Ni5Ge [C2/m], (100) surface, 3.7 Å film / r2SCAN meta-GGA / mean distance to the closest neighbouring atom 2.337 Å / distance between the top and bottom atomic planes of the slab 2.282 Å / shortest interatomic contact 2.282 Å
ordered Cd₀.₇₅Zn₀.₂₅S₀.₇₅Se₀.₂₅ [Cm], (010) surface plane, 4.1 Å thick layer / HSE06 hybrid DFT / mean distance to the closest neighbouring atom 2.380 Å / distance between the top and bottom atomic planes of the slab 2.756 Å / shortest interatomic contact 2.260 Å
SnAsSe₃ [P6₃mc], 2D slab, 1 monolayer / r²SCAN+D3(BJ) / mean distance to the closest neighbouring atom 2.699 Å / thickness t measured between outermost atomic centres 6.625 Å / a-axis length 3.840 Å
ordered In₀.₄Al₀.₆P [R3m], (11-20) surface plane, 4.0 Å thick layer / GGA-PBEsol / mean distance to the closest neighbouring atom 2.355 Å / distance between the top and bottom atomic planes of the slab 2.731 Å / shortest interatomic contact 2.292 Å
La8PtAu2 [C2/m], (110) surface, 15.0 Å film / r2SCAN meta-GGA / mean distance to the closest neighbouring atom 3.012 Å / distance between the top and bottom atomic planes of the slab 14.47 Å / shortest interatomic contact 2.799 Å
SrMg₂SnSi [I4mm], (100) surface plane, 4.6 Å thick layer / r2SCAN meta-GGA / mean distance to the closest neighbouring atom 2.767 Å / distance between the top and bottom atomic planes of the slab 2.477 Å / shortest interatomic contact 2.645 Å
Ba₆NO₃F₂ [C2/m], (010) surface plane, 5.9 Å thick layer / r2SCAN meta-GGA / mean distance to the closest neighbouring atom 2.585 Å / distance between the top and bottom atomic planes of the slab 3.810 Å / shortest interatomic contact 2.507 Å
Ta₂CN [P-6m2], (11-20) surface plane, 5.9 Å thick layer / r2SCAN meta-GGA / mean distance to the closest neighbouring atom 2.089 Å / distance between the top and bottom atomic planes of the slab 4.317 Å / shortest interatomic contact 2.011 Å
Mg₃Pd₂In [P4/mmm], (110) surface plane, 4.4 Å thick layer / r2SCAN meta-GGA / mean distance to the closest neighbouring atom 2.731 Å / distance between the top and bottom atomic planes of the slab 2.548 Å / shortest interatomic contact 2.647 Å
WMo₂O₆ [P4₂/mnm], (100) surface plane, 4.9 Å thick layer / r2SCAN meta-GGA / mean distance to the closest neighbouring atom 1.866 Å / distance between the top and bottom atomic planes of the slab 4.864 Å / shortest interatomic contact 1.801 Å
ScAu₈Ga₂ [C2/m], (001) surface plane, 13.0 Å thick layer / GGA-PBEsol / mean distance to the closest neighbouring atom 2.722 Å / distance between the top and bottom atomic planes of the slab 11.77 Å / shortest interatomic contact 2.672 Å
PdAl₄Si [R-3m], (11-20) surface plane, 4.2 Å thick layer / r2SCAN meta-GGA / mean distance to the closest neighbouring atom 2.486 Å / distance between the top and bottom atomic planes of the slab 2.519 Å / shortest interatomic contact 2.430 Å
TaIr [Pmma], (100) surface plane, 20.6 Å thick layer / r2SCAN meta-GGA / mean distance to the closest neighbouring atom 2.718 Å / distance between the top and bottom atomic planes of the slab 18.50 Å / shortest interatomic contact 2.651 Å
Sr₂BiI [R-3m], (11-20) surface plane, 7.3 Å thick layer / HSE06 hybrid DFT / mean distance to the closest neighbouring atom 3.299 Å / distance between the top and bottom atomic planes of the slab 5.258 Å / shortest interatomic contact 3.210 Å
CoCu₂Al₂ [I4mm], (110) surface plane, 4.2 Å thick layer / r2SCAN meta-GGA / mean distance to the closest neighbouring atom 2.471 Å / distance between the top and bottom atomic planes of the slab 2.284 Å / shortest interatomic contact 2.451 Å
Ti3IrO [Cmcm], (110) surface, 8.6 Å film / r2SCAN meta-GGA / mean distance to the closest neighbouring atom 2.146 Å / distance between the top and bottom atomic planes of the slab 7.635 Å / shortest interatomic contact 2.002 Å